Q: What does DFT-r2SCAN give for SrGaNbO$_5$ (strontium gallium niobium oxide) (space group C2/c, no. 15)?
A: The cell volume per atom is 14 Å³ per atom.

Task: estimate the DFT (LDA) result for Co$_4$W$_2$SiGe$_3$ (space group Amm2, no. 38).
Answer: DOS within ~0.4 eV of E$_F$ 0.796 states/eV per atom

Q: What does DFT-r2SCAN give for V$_{Ag}^{0}$ (site 2 of 3) in Ag$_6$TaNbS$_8$ (silver tantalum niobium sulfide) (space group P$\bar{4}$m2, no. 115) (32-atom supercell, referenced to the pure elements)?
A: The ΔE$_f$ is 1.1 eV.

Task: estimate the DFT-PBEsol result for the (110) surface of MnFe5Ni4 (space group P4mm) (3.4 Å film).
Answer: ⟨d$_{NN}$⟩ 2.406 Å, distance between the top and bottom atomic planes of the slab 2.095 Å and shortest interatomic contact 2.346 Å

Task: estimate the DFT-HSE06 result for Li2ScMnSe4 (space group P2/m).
Answer: DOS within ~0.4 eV of E$_F$ 0.183 states/eV per atom, electron spin polarization in an energy window around E$_F$ 93.97 % and maximum spin magnetic moment on a single atom 4.288 μB

Q: What does DFT (LDA) give for Ag$_{Ru}$ in YRuIrB$_2$ (yttrium ruthenium iridium boride) (space group I$\bar{4}$m2, no. 119) (site fraction 1/5) (remark: doubtful: it includes the strain energy of another functional's geometry)?
A: The energy of substitution is 1.9 eV.

Q: What does r2SCAN+SOC give for the (110) surface of Pt5PdCu4 (space group P4/mmm) (7.7 Å film) (remark: doubtful)?
A: The DOS within ~0.2 eV of E$_F$ is 0.999 states/eV per atom.

Q: What does HSE12 give for a sheet of HfS2 (space group R-3m) (4 layers)?
A: The calculated E$_g$^dir is 3.183 eV.

Q: What does rev-vdW-DF2 give for V$_{P}^{0}$ (5-fold site) in Ca$_2$Pt$_7$CuP$_3$ (calcium platinum copper phosphide) (space group I$\bar{4}$m2, no. 119) (supercell of 26 atoms) (remark: doubtful: the cell's symmetry or starting geometry may have kept it from a lower structure)?
A: The DOS within ~0.4 eV of E$_F$ is 0.537 states/eV per atom.

Task: estimate the r2SCAN+rVV10 result for the point defect In_Zn in Ti2ZnMnO6 (space group R3, no. 146) (1 in 4).
Answer: maximum spin magnetic moment on a single atom 4.223 μB

Task: estimate the DFT-PBEsol result for Y substituting for Sr in Sr2AuBiO6 (space group C2/m) (1 in 10).
Answer: calculated largest energy gap near the Fermi level 1.077 eV and calculated gap between the highest occupied and lowest unoccupied levels 0.000 eV

Task: estimate the PET-OMAD-S (machine-learned potential) result for Sr$_{In}$ in phi-AgIn$_2$ (site fraction 1/16).
Answer: energy of substitution -1.1 eV

Q: What does DFT-PBEsol give for Ge substituting for Al (next to 2 Al, 6 Co and 4 Ni) in CoNiAl (space group I41md) (25% Ge)?
A: The DOS within ~0.4 eV of E$_F$ is 1.113 states/eV per atom, the electron spin polarization in an energy window around E$_F$ is -37.10 % and the maximum spin magnetic moment on a single atom is 1.010 μB.

Task: estimate the OFR2 result for intermetallic GdCu$_2$In (space group Fm$\bar{3}$m, no. 225).
Answer: DOS within ~0.2 eV of E$_F$ 0.362 states/eV per atom, average v$_F$ 6.631 10⁵ m/s, electron spin polarization in an energy window around E$_F$ -15.20 % and maximum spin magnetic moment on a single atom 6.686 μB

Task: estimate the DFT-r2SCAN result for LaY5As6 (space group C2/m).
Answer: unit cell dimension a 7.215 Å, lattice constant b 12.50 Å and cell parameter along the c axis 7.215 Å

Task: estimate the DFT-PBEsol result for the (100) facet of YScInN$_3$ (yttrium scandium indium nitride) (space group P4/nmm, no. 129) (t$_{film}$ = 9.9 Å).
Answer: calculated E$_g$^dir 0.422 eV